Simulation summary

According to HSE06, Ge on Zr's site next to Ti on Zr's site in monoclinic ZrO2 in P21/c (charge +1, spin 1/2, about C1 symmetry, nucleus: Zr with 7 O at 2.02 to 2.32 Å, 2.23 Å from the atom with the most spin) (remark: a lower, rearranged state exists) has a ⁹¹Zr nuclear quadrupole coupling constant (NQCC) of -29.7 MHz, an EFG asymmetry (Vxx − Vyy)/Vzz of 0.51, a spin-up minus spin-down electron count in the atom's Voronoi cell of -0.007 electrons, a l = 0 projected spin population in the atom's PAW sphere of -0.002 electrons and a d contribution to the site's PAW-sphere spin magnetisation of -0.006 electrons.